DFT results

| Compound | Space group | System | Theory | Remark | Density of states N(E) averaged over approximately E$_F$ ± 0.4 eV [states/eV per atom] |
|---|---|---|---|---|---|
| RhCaAsF | P4/nmm, #129 | neutral vacant F site (VF), 32-atom supercell | SG4 | - | 0.474 |
| Ga$_9$ZnMg$_2$ | P4/mmm, #123 | Al replacing Ga (AlGa) (site 3 of 4), 1-in-18 replacement | GGA-PBEsol | - | 0.350 |
| W$_3$NbS$_7$Se | P3m1, #156 | neutral native S interstitial (S$_\text{i}$), 36-atom supercell | rev-vdW-DF2 | doubtful: the cells may differ in a second way, such as a distortion that only some of them made, so their differences needn't come from the stated change | 0.230 |
| Pd$_2$Ca$_5$Ge | Fmmm, #69 | - | r²SCAN | - | 0.499 |
| Rh$_5$RuY$_6$ | Cmmm, #65 | - | r²SCAN+SOC | - | 0.389 |
| Ti$_2$Zr$_2$Se$_5$Te$_3$ | P1, #1 | Bi replacing Te (BiTe) (site 2 of 3), 1-in-9 replacement | r²SCAN+D3(BJ) | - | 0.406 |
| SnHfS$_2$Te$_2$ | Imma, #74 | - | rev-vdW-DF2 | - | 0.332 |
| Al$_2$Cu$_9$Sc | C2/m, #12 | neutral vacant Al site (VAl), 36-atom supercell | GGA-PBEsol | - | 0.461 |